First-principles data

Cs2PuO2Cl4 (space group C2/m)
functional: SevenNet-0 (machine-learned potential)
formation enthalpy: -2.18 eV per atom

Au2InSn (space group R3m)
functional: MACE-MPA-0 (machine-learned potential)
formation enthalpy: -0.15 eV per atom

Mg2CdTe3 (space group I4/mmm)
functional: DFT-r2SCAN
formation enthalpy: -0.78 eV per atom

TiTaNb (space group P3m1)
functional: DFT-r2SCAN
formation enthalpy: 0.03 eV per atom

La2ScInO6 (space group C2/m)
functional: SCAN+rVV10
remark: doubtful: it includes the strain energy of another functional's geometry
formation enthalpy: -3.42 eV per atom

NbRu2CoAl2 (space group Pmma)
functional: AM05
formation enthalpy: -0.49 eV per atom

Zr8NiPdGa2 (space group P422)
functional: AM05
remark: doubtful: it includes the strain energy of another functional's geometry
formation enthalpy: -0.43 eV per atom

Nb4Ir3Rh (space group Pmmm)
functional: r2SCAN+rVV10
formation enthalpy: -0.55 eV per atom

FeCoPd4Si10 (space group C2/m)
functional: DFT-HSE06
remark: doubtful: it includes the strain energy of another functional's geometry
formation enthalpy: -0.05 eV per atom

RbNa2ReO4 (space group I-4)
functional: DFT-PBEsol
formation enthalpy: -1.61 eV per atom

BaPbO2 (space group P4/mmm)
functional: OFR2
formation enthalpy: -1.86 eV per atom

ScCu4P2 (space group P42/mnm)
functional: PET-OMat-S (machine-learned potential)
formation enthalpy: -0.50 eV per atom

ordered Nb0.75Ta0.25Ru (space group P4/mmm)
functional: WC
remark: doubtful: it includes the strain energy of another functional's geometry
formation enthalpy: -0.22 eV per atom

AuCu4In3 (space group P3m1)
functional: DFT-r2SCAN
formation enthalpy: 0.18 eV per atom

Ti2CrRuN4 (space group P-6m2)
functional: DFT-r2SCAN
formation enthalpy: -0.72 eV per atom

Cu4In2Sn (space group R-3m)
functional: vdW-DF-cx
remark: doubtful: it includes the strain energy of another functional's geometry
formation enthalpy: 0.26 eV per atom

ZnMoO4 (space group I41/a)
functional: LAK
remark: doubtful: it includes the strain energy of another functional's geometry
formation enthalpy: -2.06 eV per atom
experiment: ZnMoO4 (P-1): formation enthalpy = -1139.7 kJ/mol

TaRhCoHg (space group I-4m2)
functional: SevenNet-0 (machine-learned potential)
remark: doubtful: it relaxed to a cell whose proportions differ from the given one's by over 8%
formation enthalpy: -0.10 eV per atom

YIn4 (space group P21/m)
functional: TM
remark: doubtful: it includes the strain energy of another functional's geometry
formation enthalpy: -0.36 eV per atom

Nb2SiC (space group P63/mmc)
functional: DFT-PBEsol
formation enthalpy: -0.65 eV per atom

LaY5Bi6 (space group C2/m)
functional: DFT-r2SCAN
formation enthalpy: -1.17 eV per atom

Cu4CdSi2S7 (space group C2)
functional: MACE-MPA-0 (machine-learned potential)
formation enthalpy: -0.49 eV per atom

Pd3Cd (space group P63/mmc)
functional: r2SCAN+rVV10
formation enthalpy: -0.29 eV per atom

MgNbOsAl (space group F-43m)
functional: vdW-DF
formation enthalpy: -0.35 eV per atom